Simulation summary

r2SCAN on r2SCAN+rVV10 geometries gives a C atom (in C2H5Zn; bonded to 3 H and C) of the adsorbed product of the step O-H* + ZnEt2 → O-ZnEt* + C2H6 on amorphous HfO2 surface with OH at an areal density of 6.7 nm⁻² (adsorbed at a surface density of 0.84 × 10¹⁴ per cm²) (remark: one small patch, and a learned potential made the glass; the product may have lower forms) a ground-state q_Bader(C) of -0.01 e, a Bader charge on C in the core-hole state, including the charge of the hole of -1.11 e and a Bader electrons gained by the adsorbate upon core-hole creation (overestimates the charge transfer) of 0.12. r2SCAN on r2SCAN+rVV10 geometries gives a C atom (in C6H6N; bonded to H and 2 C; one of 4 alike) of reacted aniline (split into C6H6N (on Si) and H (on N)) on β-Si3N4 (10-10) surface without adsorbates (adsorbed at a surface density of 0.76 × 10¹⁴ per cm²) (remark: other products may be lower) a ground-state q_Bader(C) of 0.06 e and a full span of initial-state C 1s XPS shifts within the set of like atoms (highest − lowest) of 0.59 eV.